crystal, case, functional, remark, transition level above valence band of In0.5Ga0.5As (0/-1) [eV]
interstitial H near the interface of Al2O3 on As-terminated In0.5Ga0.5As(001), "As-terminated lower (001) surface of In0.5Ga0.5As adjoining Al2O3 (interface 2), 1.3 Å into In0.5Ga0.5As, attached to 1 As when the charge is +1 and 1 As when it is -1", TASK, one site in one model; a metastable level in HSE06; not converged with the cell's size; a charge may be bound only by the small cell; the same calculation in HSE06 missed its lab check, 0.51